First-principles data

Compound	Space group	System	Theory	Remark	Result
MnP-type RuP	-	(011) surface plane	RPBE	on (011), C nearest to Ru, O to P	E_a(CO2(g) dissociative adsorption, RPBE) 1.441 eV
PtS	#84	(121) surface plane	RPBE	on (121), C next to Pt, O to S	E_a(CO2(g) dissociative adsorption, RPBE) 1.656 eV; final-state energy E_FS for CO2 dissociation (adjacent fragments, RPBE) 0.79 eV
Ir4Co	#87	(121) surface plane	RPBE	on (121), C next to Ir, O to Co and Ir	E_a(CO2(g) dissociative adsorption, RPBE) 0.905 eV; final-state energy E_FS for CO2 dissociation (adjacent fragments, RPBE) -0.46 eV; RPBE transition-state energy for CO2 dissociation 0.91 eV
luzonite-type In0.75Ga0.25As	#215	(100) surface plane	RPBE	on (100), C next to In, O to As and In	E_a(CO2(g) dissociative adsorption, RPBE) 2.333 eV